TiCu5In2 [P4/mmm], neutral copper vacancy (8-fold site), 32-atom supercell, referenced to the pure elements by GGA-PBEsol → formation energy 0.53 eV
LaScP2 [R-3m] by PET-MAD-S 1.6 (machine-learned potential) → cell volume per atom 22.9 Å3/atom
Ca2Pt3Zn [R-3m] by vdW-DF3-opt2 → DOS near EF (about ±0.4 eV) 0.363 states/eV per atom
Ni7Ge4 [P-6m2], neutral Ni vacancy (site 1 of 4), 33-atom cell by HSE → DOS near EF (about ±0.4 eV) 0.377 states/eV per atom
LaScAl2 [Fm-3m], manganese replacing scandium, 1 of 8 replaced by HSE → DOS near EF (about ±0.4 eV) 0.356 states/eV per atom, degree of spin polarisation around EF 2.89 %, total spin moment ms of the cell 4.67 μB, largest atomic spin magnetic moment 4.651 μB
CaRu2O6 [P-31m] by SCAN+rVV10 (remark: doubtful: it includes the strain energy of another functional's geometry) → formation energy -1.66 eV/atom
CdHgZn2TeSe3 [Pm] by Stillinger-Weber (force field) → Hill-averaged shear modulus GH 26.16 GPa, E_Hill 68.57 GPa, highest phonon frequency at q = 0 for the cell used in the calculation 309.8 1/cm, enthalpy of mixing ΔH_mix from the Pm end members CdHgZn2Te4 and CdHgZn2Se4 22.68 meV per atom, isotropic Poisson ratio (VRH) 0.311, polycrystalline longitudinal sound velocity 3.878 km/s
Ba3Cu6SiGe2 [C2/m] by GGA-PBEsol → DOS near EF (about ±0.4 eV) 0.438 states/eV per atom, highest phonon frequency at q = 0 for the cell used in the calculation 331.5 1/cm, enthalpy of mixing ΔH_mix from the R-3m end members BaCu2Si and BaCu2Ge 0.409 meV per atom
SrAgCu2Sb2(10-10) [P-3m1], d_slab = 7.6 Å by PET-MAD-S 1.6 (machine-learned potential) → specific surface energy 0.77 J/m2
In4NAs3 [P21], neutral indium vacancy (site 2 of 4), cell size N_atoms = 32 by GGA-PBEsol → largest host-atom relaxation distance 1.002 Å
NiAu4Cu2 [I4/mmm], cadmium replacing gold, 6.25% Cd doping by r²SCAN → a-axis length 5.655 Å, cell parameter along the c axis 6.932 Å, average distance from the impurity site to the 10 nearest atoms 2.742 Å, relative change in mean atomic volume 0.371 %
CaCo2SiP [I4mm] by GGA-PBEsol → incompressibility 131 GPa
Ca4Au8SO15 [P1] by HISS → theoretical largest energy gap near the Fermi level 3.657 eV, theoretical E_gap (HOMO-LUMO) 3.657 eV
SrLaAgSeTe2 [Cmcm], neutral Se vacancy, 36-atom cell by HSE → average outward displacement of the defect's nearest neighbors -0.173 Å, largest host-atom relaxation distance 0.847 Å
Li2SnS2Se [Cmc21] by PBEsol+D3 → orientationally averaged effective hole mass (harmonic average) 0.630 m_0
LaRhAl11 [P-1], neutral Al vacancy (next to 9 Al, 2 La and 1 Rh), 26-atom cell, from the pure elements by MS1 (remark: doubtful: it includes the strain energy of another functional's geometry) → formation energy 0.65 eV
Cu2SiTe3 [Cc] by r²SCAN (remark: doubtful: it includes the strain energy of another functional's geometry) → formation energy -0.12 eV/atom
D024 TiPd3 [P63/mmc] by r2SCAN+SOC → DOS near EF (about ±0.4 eV) 0.450 states/eV per atom
Pt7In3 [P-1], nickel replacing platinum (site 1 of 4), 1 of 21 replaced by PET-OMat-S (machine-learned potential) → energy of substitution 0.40 eV
HgZnTe2 [Pna21], (010) surface, 8.9 Å film by HSE → IP 5.70 eV
B11 TiAg, tin replacing titanium, 1 of 16 replaced by r²SCAN → DOS near EF (about ±0.4 eV) 0.523 states/eV per atom
In2HfO5, (001) surface slab, ≈11-Å-thick layer with the outermost In substituted by Sc, indices in the ordered crystal's lattice basis by GGA-PBEsol → IP 5.35 eV
YPtSn(10-10) [P-62m], d_slab = 12.9 Å by SOGGA → work function Φ 3.33 eV
magnesium metasilicate post-perovskite [Cmcm], germanium replacing silicon, 1 of 6 replaced by DD-r2SCANH → theoretical largest energy gap near the Fermi level 8.157 eV, theoretical E_gap (HOMO-LUMO) 8.157 eV; vs experimental value: undoped MgSiO3 (enstatite, Pbca): band gap = 8.8 eV (300 K, normal-incidence specular reflectance)